## hydroxylated α-cristobalite SiO2(101) (single silanols, 4.9 OH/nm²), band of the C-H stretch of CH bonded to two C and Zr (5 modes per cell) at the reacting site after the step O-SiMe3* + ZrCp(NMe2)3 → O-Zr(C5H5)(NMe2)2* + SiMe3(NMe2) (earlier: SiMe3(NMe2) binds at O-H and loses NMe2 as HNMe2), 1.6 nm² per periodic cell
rev-vdW-DF2 results
remark: not checked against measurements; the product may have lower forms
IR intensity per cell with the field normal to the surface: 4.4 km/mol

## (0001) face of beta-Si3N4 carrying 6.0 NH2 sites and 6.0 NH sites per nm², band of the N-H stretch of NH bonded to two Si (one mode per cell) at the reacting site after the step N-H* + HfI4 → N-HfI3* + HI, 1.5 nm² per periodic cell
PBEsol results
remark: not checked against measurements; the product may have lower forms
IR intensity per cell with the field normal to the surface: 2.6 km/mol

## Si(100)-(2×1), with one H on each dimer atom, band of the torsion of CH3 bonded to C (2 modes per cell) at the reacting site after the step Si-H* + Mo(NtBu)2(NMe2)2 → Si-Mo(NtBu)2(NMe2)* + HNMe2, 1.2 nm² cell
PBEsol results
remark: not checked against measurements; the product may have lower forms
IR intensity per cell with the field normal to the surface: 0.0 km/mol